According to r2SCAN, ZrPd4In3 in P4/mmm has a Zr 4d PDOS at EF (states/eV/Zr atom) of 1.07, a Pd 4d PDOS at EF (states/eV/Pd atom) of 0.25, an In 5s PDOS at EF (states/eV/In atom) of 0.075 and an In 5p PDOS at EF (states/eV/In atom) of 0.35.
According to r2SCAN, NbAl2 in Cmcm has an interband ε2 averaged over 800–2500 nm of 25.